Crystal, Symmetry, Theory, Result
Gd6NiTe2, P-62m, Boltzmann equation in r²SCAN, "share of the lattice thermal conductivity that is tunnelling between modes at 300 K by the Boltzmann equation in r2SCAN 5.22 %; mean width of the phonons, as a share of their frequency, at 300 K by the Boltzmann equation in r2SCAN 1.16 %"
BiSiTe3, P-31m, r²SCAN's bands fitted to HSE06's (with spin-orbit coupling), "band gap of the bands used, in HSE06 with spin-orbit coupling 0.34 eV"